According to DFT-PBE, SiC in P3m1 (+1.5% biaxial strain in the (0001) plane) has an energy relative to the unstrained cell of 8.169 meV/atom and a mean in-plane stress, positive in tension of 8.152 GPa.
According to PET-OMat-S (machine-learned potential), paraelectric hexagonal YMnO3 in P63/mmc (+2% biaxial strain in the (10-10) plane) has an energy relative to the unstrained cell of 7.352 meV/atom and a mean in-plane stress, positive in tension of 4.437 GPa.